Simulation summary

compound & symmetry & case & functional & remark & result \\
\hline
beta-Si3N4 & P63/m & Pb on Si's site, charge -1, spin 1/2, about Cs symmetry, nucleus: Si with 4 N at 1.70 to 1.73 Å, 5.89 Å from the atom with the most spin, mean of 2 alike & r2SCAN on HSE06 geometries & this charge is never the stable one; the isotropic part lacks core polarization & ²⁹Si isotropic hyperfine coupling constant -10.6 MHz; anisotropic ²⁹Si hyperfine constant b (A∥ = a + 2b) -0.51 MHz \\
hexagonal gallium(III) nitride & - & nearest-neighbor Ca$_\text{Ga}$–Cd$_\text{Ga}$ pair, M$_{tot}$ = 1 μ_B at q = +1, M$_{tot}$ = 0 μ_B at q = 0 & HSE06 hybrid DFT & the spin is unsure; may be a broken-symmetry spin state & generalised configuration coordinate offset ΔQ between the +1 and 0 charge states 1.22 amu^½ Å; max. atomic displacement, +1/0 0.05 angstrom \\
gallium(III) arsenide & F$\bar{4}$3m, no. 216 & substitutional P on the As site at the As-core 90° Shockley partial, Burgers vector 1/6⟨112⟩, line along ⟨110⟩, glide plane (111), core structure: glide set, with the double-period reconstruction, one defect per 16.0 Å of line & r2SCAN meta-GGA & not checked against measurements & ε(0/-3) − E$_{VBM}$,bulk at the core 0.67 eV \\
a free-standing (101) film of 6 cation layers cut from tetragonal (P42/nmc) ZrO2 & - & indexed on a 3.6 × 3.6 × 5.2 Å cell, with 2 H2O taken up on each face, doped with 2 Y for Zr and 1 O vacancy per 45 Å² cell, dopants in the outermost cation layer & r2SCAN on r2SCAN+rVV10 geometries & not checked against measurements; sensitive to the arrangement of H & doping-induced shift of the dopant-side vacuum level relative to the far-side vacuum level -1.20 eV \\